First-principles data

[optB88-vdW] Rb2ZnNiCl6 (space group P-3m1): bulk elastic modulus = 23 GPa
[PET-OMat-S (machine-learned potential)] Ni2InBi (space group Pmn21): bulk elastic modulus = 94 GPa
[SevenNet-l3i5 (machine-learned potential)] Li4AgCuSb2 (space group R3m): bulk elastic modulus = 48 GPa
[PET-OMat-S (machine-learned potential)] Ta3NbC2 (space group P2/m): bulk elastic modulus = 226 GPa
[PET-OMat-S (machine-learned potential)] RbKLa2Te4 (space group C2/m): bulk elastic modulus = 24 GPa
[MACE-MPA-0 (machine-learned potential)] W2Ag (space group Fmmm): bulk elastic modulus = 155 GPa
[MACE-MPA-0 (machine-learned potential)] Ti3CoNi2GeSi2 (space group Pm): bulk elastic modulus = 175 GPa
[EAM (force field)] Fe7CoNi6 (space group P4/mmm): bulk elastic modulus = 139 GPa
[PET-OMat-S+D3(BJ) (machine-learned potential)] Bi4Sb2Te9 (space group C2/m): bulk elastic modulus = 36 GPa
[MACE-MPA-0 (machine-learned potential)] Pb8C6SnGe (space group F-43m): bulk elastic modulus = 63 GPa
[DFT-PBE] KRbNiO2 (space group Cmcm): bulk elastic modulus = 25 GPa
[DFT-PBEsol] Ga4TaNb3O16 (space group I-42m): bulk elastic modulus = 181 GPa